[LAK on r2SCAN geometries] amorphous In-Ga-Zn-O (In:Ga:Zn = 3:2:1), O atom (bonded to 2 In and 1 Ga; to 2 In and 2 Ga without the defect; 3.14 Å from the defect) at an O vacancy (charge +2; the missing O was bonded to 1 In, 2 Ga and 1 Zn; nearest metals Zn at 2.4 Å, Ga at 2.5 Å, In at 2.8 Å, Ga at 2.9 Å and Ga at 3.5 Å) (remark: such values missed their lab check; a learned potential made the glass): ¹⁷O NMR quadrupolar coupling parameter C_Q = 3.17 MHz
[HSE06 on r2SCAN geometries] amorphous Ga-Zn oxide (Ga:Zn = 5:1), O atom (bonded to 2 Ga and 1 Zn; 3.76 Å from the defect) at an O vacancy holding one H (charge +1; as H on metal; the missing O was bonded to 3 Ga; nearest metals Ga at 1.8 Å, Ga at 2.1 Å, Ga at 2.9 Å, Ga at 3.1 Å and Ga at 3.7 Å) (remark: such values missed their lab check; a learned potential made the glass; includes a lasting rearrangement of the glass): ¹⁷O NMR quadrupolar coupling parameter C_Q = 6.27 MHz
[HSE06 on r2SCAN geometries] amorphous In-Ga-Zn-O (In:Ga:Zn = 1:2:1), O atom (bonded to 1 In and 2 Ga; 3.86 Å from the defect) at an O vacancy with one H 2.4 Å away (charge -1; as H on metal; the missing O was bonded to 3 Ga; the metals nearest to the vacant site are Ga at 1.4 Å, Zn at 2.0 Å, Ga at 2.3 Å, Zn at 3.0 Å and Ga at 3.2 Å) (remark: such values missed their lab check; a learned potential made the glass; metals trap two of the electrons, and in HSE06 such forms are almost never as stable as charge +1): ¹⁷O NMR quadrupolar coupling parameter C_Q = 5.95 MHz
[LAK on r2SCAN geometries] non-crystalline Ga-Zn oxide of metal composition Ga:Zn = 1:2, O atom (bonded to 1 Ga and 3 Zn; 3.45 Å from the defect) at interstitial H (charge -1; as H on metal; nearest metals Zn at 1.6 Å, Zn at 1.6 Å, Ga at 3.0 Å, Zn at 3.5 Å and Zn at 3.6 Å) (remark: such values missed their lab check; a learned potential made the glass; usually not the lowest form at this charge; includes a lasting rearrangement of the glass): ¹⁷O NMR quadrupolar coupling parameter C_Q = -2.35 MHz
[LAK on r2SCAN geometries] non-crystalline In-Ga oxide of metal composition In:Ga = 1:5, O atom (bonded to 1 In and 2 Ga; 2.94 Å from the defect) at interstitial H (charge +1; as a hydroxyl; nearest metals Ga at 2.3 Å, Ga at 2.5 Å, In at 2.5 Å, Ga at 2.6 Å and Ga at 3.0 Å) (remark: such values missed their lab check; a learned potential made the glass): ¹⁷O NMR quadrupolar coupling parameter C_Q = 5.99 MHz
[HSE06 on r2SCAN geometries] amorphous In-Zn oxide (In:Zn = 1:1), O atom (bonded to 2 In and 2 Zn; to 1 In and 2 Zn without the defect; 3.32 Å from the defect) at interstitial H (charge -1; as a hydroxyl; nearest metals Zn at 2.4 Å, Zn at 2.5 Å, Zn at 2.8 Å, Zn at 2.8 Å and Zn at 2.8 Å) (remark: such values missed their lab check; a learned potential made the glass; it may ionize in a larger cell; metals trap two of the electrons, and in HSE06 such forms are almost never as stable as charge +1; the sign means little, as η is near 1): ¹⁷O NMR quadrupolar coupling parameter C_Q = -2.56 MHz
[HSE06 on r2SCAN geometries] amorphous In-Ga-Zn-O (In:Ga:Zn = 10:1:1), O atom (bonded to 2 In and 1 Ga; 2.74 Å from the defect) at two interstitial H from a split H2 (charge 0; as one H on metal and a hydroxyl; the metals nearest to either H are In at 1.9 Å, In at 2.0 Å, In at 2.5 Å, In at 2.6 Å and In at 2.7 Å) (remark: such values missed their lab check; a learned potential made the glass): ¹⁷O NMR quadrupolar coupling parameter C_Q = 5.12 MHz
[HSE06 on r2SCAN geometries] non-crystalline Ga-Zn oxide of metal composition Ga:Zn = 2:1, O atom (bonded to 2 Ga and 1 Zn; 3.19 Å from the defect) at an O vacancy holding one H (charge +1; as H on metal; the missing O was bonded to 2 Ga and 1 Zn; nearest metals Ga at 1.9 Å, Zn at 2.0 Å, Ga at 2.5 Å, Ga at 2.5 Å and Zn at 3.5 Å) (remark: such values missed their lab check; a learned potential made the glass; includes a lasting rearrangement of the glass): ¹⁷O NMR quadrupolar coupling parameter C_Q = 4.41 MHz
[r2SCAN] amorphous In-Ga-Zn-O (In:Ga:Zn = 4:1:1), O atom (bonded to 4 In; to 3 In without the defect; 3.01 Å from the defect) at an O vacancy holding one H (charge +1; as H on metal; the missing O was bonded to 4 In; nearest metals In at 2.1 Å, In at 2.2 Å, In at 2.3 Å, In at 2.8 Å and In at 3.8 Å) (remark: such values missed their lab check; a learned potential made the glass): ¹⁷O NMR quadrupolar coupling parameter C_Q = 2.93 MHz, asymmetry parameter of the nuclear quadrupole interaction = 0.56
[LAK on r2SCAN geometries] non-crystalline In-Zn oxide of metal composition In:Zn = 1:5, O atom (bonded to 4 Zn; 3.43 Å from the defect) at an O vacancy (charge 0; the missing O was bonded to 4 Zn; nearest metals Zn at 1.7 Å, Zn at 1.8 Å, Zn at 1.9 Å, Zn at 2.1 Å and Zn at 3.2 Å) (remark: such values missed their lab check; a learned potential made the glass; it may ionize in a larger cell; the sign means little, as η is near 1): ¹⁷O NMR quadrupolar coupling parameter C_Q = -1.56 MHz
[HSE06 on r2SCAN geometries] amorphous In-Ga-Zn-O (In:Ga:Zn = 2:3:1), O atom (bonded to 3 Ga; 2.92 Å from the defect) at interstitial H (charge +1; as a hydroxyl; nearest metals Ga at 2.4 Å, Ga at 2.6 Å, In at 2.7 Å, Ga at 2.8 Å and Ga at 3.0 Å) (remark: such values missed their lab check; a learned potential made the glass; the sign means little, as η is near 1): ¹⁷O NMR quadrupolar coupling parameter C_Q = 3.59 MHz
[LAK on r2SCAN geometries] amorphous In-Ga-Zn-O (In:Ga:Zn = 1:1:2), O atom (bonded to 2 Ga and 1 Zn at 1.83 to 1.94 Å), undefected host, quenched structure no. 8 (remark: such values missed their lab check; a learned potential made the glass): ¹⁷O NMR quadrupolar coupling parameter C_Q = 5.39 MHz